{"compound": "CsKNa2Te2", "space_group": "P4mm", "system": "Br substituting for Te (site 2 of 2), 1 in 8", "method": "PBEsol", "substitution energy [eV]": 0.10}
{"compound": "Sn", "space_group": "Pa-3", "system": "(110) surface, 8.5 Å film", "experimental value": "Sn (I41/amd): mean surface energy 0.685 J/m² (solid-vapour, at the melting point)", "method": "PBEsol", "remark": "doubtful: the cells may differ in a second way, such as a distortion that only some of them made, so their differences needn't come from the stated change", "surface energy [J/m2]": 0.44}
{"compound": "Ta7Mo", "space_group": "#47", "system": "point defect Nb(Ta) (site 4 of 5), 1 of 28 replaced", "method": "r²SCAN", "substitution energy [eV]": 0.03}
{"compound": "(010)-oriented Ba3IrO6 surface", "space_group": "#12", "system": "6.0 Å thick film", "method": "r²SCAN", "remark": "not the ground state", "net magnetic moment [μB/atom]": 0.30}
{"compound": "Y6Te3Se2", "space_group": "#12", "system": "point defect P(Se), 1 of 6 replaced", "method": "LDA", "density of states within about 0.4 eV of the Fermi level [states/eV per atom]": 0.633}
{"compound": "AgAu2Sn", "space_group": "#36", "method": "PET-OMat-S (machine-learned potential)", "remark": "doubtful: the cell and its end members may not have kept one structure", "energy of mixing from Au3Sn and Ag3Sn in the Cmcm structure [meV/atom]": -10.48}
{"compound": "ordered MgS0.5Te0.5", "space_group": "#122", "system": "neutral point defect Te(S), relative to the pure elements, supercell of 32 atoms", "method": "SG4", "formation energy [eV]": 1.29}
{"compound": "Mg4NiRhCo2Sb4", "space_group": "#23", "method": "PBEsol", "volume [Å³/atom]": 18.2}
{"compound": "Sr3LaPt8", "space_group": "Cm", "system": "neutral Sr vacancy (next to 3 La, 12 Pt and 1 Sr), 36-atom cell, from the pure elements", "method": "BEEF-vdW", "remark": "doubtful: it includes the strain energy of another functional's geometry", "formation energy [eV]": 1.22}
{"compound": "PtTa2Se6", "space_group": "#12", "method": "rVV10", "remark": "without LO-TO splitting", "highest zone-center phonon frequency [cm-1]": 241}
{"compound": "HfPtPd2", "space_group": "I4/mmm", "system": "(100) surface, 9.9 Å film", "method": "r²SCAN", "surface energy [J/m2]": 2.10}
{"compound": "Rh3Sn7", "space_group": "Im-3m", "system": "neutral Sn vacancy (7-fold site), 40-atom cell, Sn-rich", "method": "SOGGA", "remark": "doubtful: it includes the strain energy of another functional's geometry", "formation energy [eV]": 1.14}
{"compound": "Pt4NiCuAl9", "space_group": "#8", "system": "neutral point defect V(Al) (site 1 of 9), supercell size: 45 atoms", "method": "r²SCAN", "density of states within about 0.4 eV of the Fermi level [states/eV per atom]": 0.430}
{"compound": "(001)-oriented B20 MnSi surface", "space_group": "#198", "system": "6.7 Å thick film", "method": "r²SCAN", "net magnetic moment [μB/atom]": 1.10}
{"compound": "Cd2Zn5S5Se2", "space_group": "#160", "system": "neutral point defect V(Zn) (site 1 of 5), relative to the pure elements, supercell of 42 atoms", "method": "PBEsol+D3(BJ)", "remark": "doubtful: it includes the strain energy of another functional's geometry", "formation energy [eV]": 4.08}
{"compound": "A15 V3Pd", "space_group": "Pm-3n", "system": "Mo substituting for V, 1 in 24", "method": "PBEsol", "density of states within about 0.4 eV of the Fermi level [states/eV per atom]": 1.326}